Computed values

When wurtzite Al₀.₆₇Sc₀.₃₃N doped with Ge (6.25% of cation sites), charge-compensated by cation vacancies (2.08% of cation sites) (zero stress, single Al₂₈Sc₁₆Ge₃N₄₈ SQS, monodomain state) is calculated with HSE (remark: not checked against measurements), the piezoelectric stress constant e33 is 2.53 C m⁻², the piezoelectric stress constant e31 is -0.54 C m⁻², the piezoelectric stress constant e15 is -0.24 C m⁻² and the effective thin-film piezoelectric coefficient e31,f is -2.08 C m⁻².
When wurtzite GaN co-doped with Ca (8.33% of cation sites) and Hf (8.33% of cation sites) ((0001) film, equibiaxial strain -2%, one SQS realization (Ga₄₀Ca₄Hf₄N₄₈), single polarization domain) is calculated with r²SCAN (remark: not checked against measurements), the piezoelectric stress constant e33 is 0.68 C m⁻², the piezoelectric stress constant e31 is -0.58 C m⁻², the piezoelectric stress constant e15 is -0.42 C m⁻² and the effective thin-film piezoelectric coefficient e31,f is -0.81 C m⁻².